* ordered Mg<sub>0.5</sub>Zn<sub>0.5</sub>Te (010) surface [Pna2<sub>1</sub>, No. 33], d<sub>slab</sub> = 8.9 Å: PBEsol+D3(BJ) conduction band minimum below the vacuum level 3.0 eV
* Sc3Ru3Ge2Si [P-62m], (10-10) surface, 17.9 Å film: GGA-PBEsol workfunction 4.0 eV
* Au<sub>2</sub>PtLa<sub>8</sub> (110) surface [C2/m, No. 12], d<sub>slab</sub> = 15.0 Å: r²SCAN+D3(BJ) (remark: doubtful: it includes the strain energy of another functional's geometry) γ<sub>surf</sub> 1.1 J m⁻²
* PdPtLa<sub>2</sub>Mg<sub>4</sub> (010) surface [Amm2, No. 38], d<sub>slab</sub> = 10.7 Å: r²SCAN+D3(BJ)+SOC N(E) within ~0.2 eV of E<sub>F</sub> 0.693 states/eV per atom
* Ti<sub>2</sub>TaHfSe<sub>8</sub> [C2/m, No. 12], freestanding sheet, number of layers: 2: rev-vdW-DF2 N(E) within ~0.2 eV of E<sub>F</sub> 0.405 states/eV per atom
* iron trigallide (FeGa<sub>3</sub>) [P4<sub>2</sub>/mnm, No. 136], tantalum-for-iron substitution (Ta<sub>Fe</sub>), on 1 of 8 sublattice sites: r²SCAN (remark: doubtful) length of lattice vector a 6.237 Å, c 6.714 Å, ⟨d<sub>NN</sub>⟩ (dopant site, 9-fold coordination) 2.564 Å, volumetric strain based on volume per atom 5.097 %
* IST (In<sub>3</sub>SbTe<sub>2</sub>) [C2/m, No. 12], phosphorus-for-tellurium substitution (P<sub>Te</sub>), on 1 of 10 sublattice sites: PET-OMat-S (machine-learned potential) substitution energy E<sub>sub</sub> 0.8 eV
* Ni<sub>4</sub>Pt<sub>3</sub>Fe (010) surface [Immm, No. 71], d<sub>slab</sub> = 3.7 Å: HSE calculated bandgap 0.0 eV
* Sn<sub>2</sub>Pt<sub>2</sub>MnLi [P-4m2, No. 115]: HSE total magnetic moment per atom 0.7 μB per atom
* CaNi4Si6 [I-42m], Sn substituting for Si (8-fold site), 1 in 18: GGA-PBEsol N(E) within ~0.4 eV of E<sub>F</sub> 0.371 states/eV per atom
* MgLaAgSi2 [I-4m2]: GGA-PBEsol lowest Γ-point phonon frequency excluding acoustic modes (imaginary reported as negative) 96.13 1/cm
* NiBi2F8 [C2/m]: BEEF-vdW (remark: not the ground state) total magnetic moment per atom 0.2 μB per atom
* TaW3S2Se6 [P3m1], neutral Ta-on-W antisite (site 2 of 3), 36-atom cell: r²SCAN+D3(BJ) N(E) within ~0.4 eV of E<sub>F</sub> 0.278 states/eV per atom
* Al<sub>3</sub>RhRu<sub>2</sub> [P4/mmm, No. 123], neutral aluminum vacancy (V<sub>Al</sub>) (next to 4 Rh and 4 Ru), 24-site supercell, all Δμ = 0 relative to the elemental phases: r²SCAN defect formation energy 4.5 eV
* Zn<sub>2</sub>BeSeTe<sub>2</sub> (11-20) surface [P3m1, No. 156], d<sub>slab</sub> = 6.1 Å: HSE calculated E<sub>g</sub> (direct) 2.729 eV
* PbCd2SeTe2 [Cm], (010) surface, 11.3 Å film: MGGAC conduction band minimum below the vacuum level 3.5 eV
* PbFe2P4O14 [P-1], neutral O vacancy (site 5 of 7), 42-atom cell, from the pure elements: GGA-PBEsol (remark: not the ground state) defect formation energy 4.0 eV
* M'-lutetium tantalate [P2/c, No. 13], yttrium-for-lutetium substitution (Y<sub>Lu</sub>), on 1 of 4 sublattice sites: HSE (remark: doubtful: it includes the strain energy of another functional's geometry) substitution energy E<sub>sub</sub> -0.3 eV
* ordered CdS<sub>0.4</sub>Se<sub>0.6</sub> (11-20) surface [R3m, No. 160], d<sub>slab</sub> = 6.3 Å: r²SCAN γ<sub>surf</sub> 0.4 J m⁻²
* Cu<sub>4</sub>Ti<sub>3</sub> [I4/mmm, No. 139], lead-for-titanium substitution (Pb<sub>Ti</sub>) (10-fold site), on 1 of 15 sublattice sites: r²SCAN length of lattice vector a 3.119 Å, c 20.04 Å, ⟨d<sub>NN</sub>⟩ (dopant site, 10-fold coordination) 2.773 Å, volumetric strain based on volume per atom 1.611 %
* Mg2MnO3 [Immm], Au substituting for Mn, 1 in 6: r²SCAN+rVV10 substitution energy E<sub>sub</sub> 4.9 eV
* Sn<sub>4</sub>Au<sub>3</sub>AgLa<sub>2</sub> [P-4m2, No. 115], neutral gold vacancy (V<sub>Au</sub>) (4-fold site), supercell of 30 atoms: r²SCAN average outward relaxation of the first-neighbor shell around the defect -0.217 Å, maximum change in position of a host atom 0.224 Å
* Pd<sub>6</sub>ScGe<sub>2</sub> [P-62m, No. 189]: PET-OMAD-S (machine-learned potential) Voigt–Reuss–Hill shear modulus 45.81 GPa, Young's modulus E in the Hill approximation 125.1 GPa, c<sub>11</sub> 228.5 GPa, c<sub>12</sub> 155.3 GPa, c<sub>13</sub> 123.6 GPa, c<sub>33</sub> 168.0 GPa
* PtMoTi<sub>3</sub> (110) surface [Cmcm, No. 63], d<sub>slab</sub> = 8.5 Å: TM N(E) within ~0.2 eV of E<sub>F</sub> 0.945 states/eV per atom